Calculated properties

At the Boltzmann equation in r²SCAN+U level, CoCr(BO₃)₂ [R-3, no. 148] (temperature: 300) (remark: without scattering by spins) shows a mean lattice thermal conductivity in r2SCAN+U at 300 K of 46.9 W/(m K), a lattice thermal conductivity in its worst direction at 300 K by the Boltzmann equation in r2SCAN+U of 42.80 W/(m K) and a ratio of the best direction's lattice thermal conductivity to the worst's at 300 K by the Boltzmann equation in r2SCAN+U of 1.14.